First-principles data

| crystal | symmetry | functional | ΔE_f [eV atom⁻¹] | experimental value |
|---|---|---|---|---|
| Co2RhIr3 | R-3m | r2SCAN | 0.0 | - |
| C8H18N8O4S2 | P21/c | r2SCAN+rVV10 | -0.4 | - |
| Ir6ZnAl5 | Cmmm | r2SCAN | -0.9 | - |
| PbAc2NiO6 | C2/m | r2SCAN+U | -2.5 | - |
| La3InGe2 | Immm | r2SCAN | -0.8 | - |
| Ba4SrB3N6 | Im-3m | r2SCAN | -1.1 | - |
| LiZrP | I4/mmm | r2SCAN | -1.1 | - |
| PdV2Te4 | I41/amd | r2SCAN+rVV10 | -0.4 | - |
| Sr8NiMn2N8 | C2/m | r2SCAN | -0.8 | - |
| Y2PdPt3Al4 | P-4m2 | r2SCAN | -1.2 | - |
| SrCuOsO5 | C2/c | r2SCAN | -1.6 | - |
| In2O3 | P63/mmc | r2SCAN | -1.8 | In2O3 (Ia-3): formation enthalpy -221.3 kcal/mol (298 K) |
| K2In3Br8 | C2/m | r2SCAN+rVV10 | -1.2 | - |
| KTlAl2Br8 | R-3 | r2SCAN+rVV10 | -1.4 | - |
| In2GaF5 | P4/mmm | r2SCAN | -2.3 | - |
| KInF4 | Pnma | r2SCAN | -2.9 | - |